{"compound": "Mg2PuIrO8", "space_group": "Cmmm", "method": "r2SCAN meta-GGA", "net spin moment [μB/atom]": 0.00}
{"compound": "Zr₂V₃Ge₄", "space_group": "P2₁/c", "method": "r2SCAN meta-GGA", "net spin moment [μB/atom]": 0.06}
{"compound": "K₂PuHfO₆", "space_group": "Fm3̄m", "method": "r²SCAN+U", "net spin moment [μB/atom]": 0.00}
{"compound": "Tl4LaNp3O12", "space_group": "Im-3m", "method": "r2SCAN meta-GGA", "net spin moment [μB/atom]": 0.00}
{"compound": "Zr₂Mn₃Ga", "space_group": "P6₃/mmc", "method": "r2SCAN meta-GGA", "net spin moment [μB/atom]": 0.00}
{"compound": "PuH₂I₃", "space_group": "P1̄", "method": "r²SCAN+rVV10", "net spin moment [μB/atom]": 0.83}
{"compound": "CrSb₂F₁₂", "space_group": "P1̄", "method": "r²SCAN+U+rVV10", "net spin moment [μB/atom]": 0.27}
{"compound": "K₄Ce₃InSe₈", "space_group": "R3̄m", "method": "r²SCAN+rVV10", "net spin moment [μB/atom]": 0.18}
{"compound": "CrTaMoO₆", "space_group": "C2/c", "method": "r²SCAN+U", "net spin moment [μB/atom]": 0.56}
{"compound": "WFeRhPt", "space_group": "I4̄m2", "method": "r2SCAN meta-GGA", "net spin moment [μB/atom]": 0.65}
{"compound": "BaCu(SeO₃)₂", "space_group": "Pmn2₁", "method": "r²SCAN+U", "net spin moment [μB/atom]": 0.10}
{"compound": "FrAmBr₆", "space_group": "R3̄m", "method": "r²SCAN+rVV10", "net spin moment [μB/atom]": 0.00}